DFT results

Q: What does DFT (PBEsol) give for a neutral Te vacancy (site 1 of 4) in Cd3SeTe2 [P3m1] (36-atom cell, from the pure elements) (remark: doubtful)?
A: The formation energy is 2.32 eV.

Task: estimate the DFT (PBE) result for a neutral titanium vacancy in cubic titanium orthosilicate (TiSiO4) [F-43m] (relative to the pure elements, supercell of 24 atoms).
Answer: formation energy 16.67 eV

Task: estimate the WC result for neutral oxygen in an interstitial position in rhombohedral TaNbC2 [R-3m] (relative to the pure elements, supercell of 28 atoms) (remark: doubtful: it includes the strain energy of another functional's geometry).
Answer: formation energy 1.42 eV

Q: What does SevenNet-0+D3(BJ) (machine-learned potential) give for a neutral antimony-on-sulfur antisite defect (site 2 of 3) in monoclinic Bi2Sb2S3Se3 [Cm] (relative to the pure elements, supercell of 30 atoms)?
A: The formation energy is 0.88 eV.